{"formula": "H2O impurity (one molecule, intact or as two OH) in underdense amorphous InGaZnO4 (5.24 g/cm³)", "case": "mean over sites beside voids", "xc": "HSE06 (relaxed in HSE06)", "remark": "a learned potential made the glass; not checked against measurements, and a related check on crystals missed", "energy as two hydroxyls less that as the whole molecule [eV]": -0.27}
{"formula": "amorphous indium gallium oxide with an atomic In:Ga ratio of 1:2", "case": "O atom (bonded to 2 In and 1 Ga at 1.92 to 2.14 Å), defect-free, quenched sample 2", "xc": "r²SCAN with semicore states", "remark": "such values missed their lab check; a learned potential made the glass", "quadrupole coupling C_Q of ¹⁷O [MHz]": 5.58}
{"formula": "LaPtSi2", "sg": "Cmcm", "case": "r2SCAN structure, axes c < a < b", "xc": "r²SCAN + SOC + Boltzmann transport with a constant mean free path", "remark": "not checked against measurements", "transverse orbital magnetoresistance Δρ/ρ (averaged over three axes, with field times mean free path at 100 T nm) [%]": 1.7, "transverse orbital magnetoresistance Δρ/ρ (averaged over three axes, with field times mean free path at 1000 T nm) [%]": 43, "longitudinal orbital magnetoresistance Δρ/ρ (averaged over three axes, with field times mean free path at 100 T nm) [%]": 0.57, "longitudinal orbital magnetoresistance Δρ/ρ (averaged over three axes, with field times mean free path at 1000 T nm) [%]": 12}
{"formula": "gas-phase dissociative ionization e⁻ + HfCp(NH2)2 → HfCp(NH2)⁺ + NH2 + 2 e⁻", "xc": "PBE0-D3(BJ)//ωB97X-D3(BJ)", "remark": "not checked against measurements", "thermochemical threshold energy at 0 K [eV]": 10.23}